An ultrathin sheet of Pt1 Se2 Te2 Ti1 (#156) (1-layer) was studied in GGA-PBE (remark: doubtful: it includes the strain energy of another functional's geometry), where its heat of formation equals -0.58 eV atom⁻¹.

Within RPBE, Al1 Ga1 N1 P1 (#156) (remark: doubtful: it includes the strain energy of another functional's geometry) is found to have a heat of formation of -0.38 eV atom⁻¹.

Within GGA-PBEsol, an ultrathin sheet of Cl6 Cr1 V1 is found to have a heat of formation of -1.21 eV atom⁻¹.

Within r2SCAN+D3(BJ), an ultrathin sheet of orthorhombic silicon monophosphide (1-layer) is found to have a heat of formation of -0.12 eV atom⁻¹.

Within GGA-PBEsol, sodium orthotitanate (#2) is found to have a heat of formation of -2.13 eV atom⁻¹.

LiNbO3-type zinc tin trioxide (#161) was studied in LDA, where its heat of formation equals -1.88 eV atom⁻¹.

Within GGA-PBEsol, wolframite-type ScTaO4 (P2/c) is found to have a heat of formation of -3.26 eV atom⁻¹.

Nb1 P2 Ta1 (#44) was studied in PET-OMat-S (machine-learned potential), where its heat of formation equals -0.96 eV atom⁻¹.

Fe3 Y1 (#166) was studied in r²SCAN (remark: doubtful: it includes the strain energy of another functional's geometry), where its heat of formation equals 0.01 eV atom⁻¹.

Within AM05, Ag1 As1 O2 (#5) is found to have a heat of formation of -0.68 eV atom⁻¹.

Within rev-vdW-DF2, Hf1 Se4 Zr1 (#12) (remark: doubtful: it includes the strain energy of another functional's geometry) is found to have a heat of formation of -1.39 eV atom⁻¹.

Within SevenNet-l3i5 (machine-learned potential), Al1 Ga2 In1 O6 (#146) is found to have a heat of formation of -2.02 eV atom⁻¹.

Within MACE-MPA-0 (machine-learned potential), Pd3 Pt1 S4 Se4 (#2) (remark: doubtful: it relaxed to a cell whose proportions differ from the given one's by over 8%) is found to have a heat of formation of -0.28 eV atom⁻¹.

Ge1 Ru2 Si1 (#4) was studied in LDA (remark: doubtful: it includes the strain energy of another functional's geometry), where its heat of formation equals -0.45 eV atom⁻¹.

Within PET-MAD-S 1.6 (machine-learned potential), TiGeSi (C2/c) is found to have a heat of formation of -0.44 eV atom⁻¹.

Ba2 Cu1 O3 (#71) was studied in GGA-PBEsol, where its heat of formation equals -2.04 eV atom⁻¹.

Within optB88-vdW, Hf3 N4 Zr1 (#221) (remark: doubtful: it includes the strain energy of another functional's geometry) is found to have a heat of formation of -2.15 eV atom⁻¹.

Within BLYP, Cd4 Mg1 S6 Zn1 (#6) (remark: doubtful: it includes the strain energy of another functional's geometry) is found to have a heat of formation of -0.93 eV atom⁻¹.

Within r²SCAN, Mo1 Si6 W2 (#21) is found to have a heat of formation of -0.30 eV atom⁻¹.

Cd1 Mg2 S1 Se2 (#36) was studied in GGA-PBEsol, where its heat of formation equals -1.04 eV atom⁻¹.

Within GGA-PBE, Fe2 Mn1 (#65) is found to have a heat of formation of 0.06 eV atom⁻¹.

Nb3 Ru4 Ta1 (#65) was studied in RPBE (remark: doubtful: it includes the strain energy of another functional's geometry), where its heat of formation equals -0.29 eV atom⁻¹.

C6 Ti5 V1 (#12) was studied in GGA-PBE (remark: doubtful: it includes the strain energy of another functional's geometry), where its heat of formation equals -0.87 eV atom⁻¹.

Within GGA-PBEsol, Au1 Cu1 Ni4 Sn2 (#166) is found to have a heat of formation of -0.15 eV atom⁻¹.

Within GGA-PBE, Mo1 S5 Se1 W2 (#8) (remark: doubtful: it includes the strain energy of another functional's geometry) is found to have a heat of formation of -0.82 eV atom⁻¹.

Within GGA-PBEsol, an ultrathin sheet of S1 Se2 Sn4 Te5 is found to have a heat of formation of -0.14 eV atom⁻¹.

Within PET-MAD-S 1.6 (machine-learned potential), Ga2 In1 La3 Pt3 (#38) is found to have a heat of formation of -1.10 eV atom⁻¹.

Within GGA-PBEsol, Li4 Ti3 Zr1 (#107) is found to have a heat of formation of 0.12 eV atom⁻¹.

Sc6InGaAl4N12 (P-1) was studied in GGA-PBEsol, where its heat of formation equals -1.42 eV atom⁻¹.

Ag3 Al4 Ni1 (#166) was studied in SevenNet-0 (machine-learned potential), where its heat of formation equals -0.12 eV atom⁻¹.

Cl1 Re3 S4 (#2) was studied in GGA-PBE (remark: doubtful: it includes the strain energy of another functional's geometry), where its heat of formation equals -0.66 eV atom⁻¹.

Ag1 Bi2 Na1 P4 Se12 (#1) was studied in r2SCAN+rVV10 (remark: doubtful: it includes the strain energy of another functional's geometry), where its heat of formation equals -0.31 eV atom⁻¹.